Computed values

crystal  symmetry  case  method  Fröhlich scattering fraction for holes in the impurity-free crystal at 300 K [%]  intrinsic hole–polar-phonon scattering rate at 300 K [per ps]  hole deformation potential Ξ_h [eV]  high-frequency dielectric constant ε_∞ used in the AMSET calculation  total (electronic + ionic) dielectric constant passed to AMSET  effective polar phonon energy [meV]
BeGeN2  P21  temperature: 300, carriers: holes, doping: 18  DFT (r2SCAN)  78  7.7  2.7  4.9  9.2  101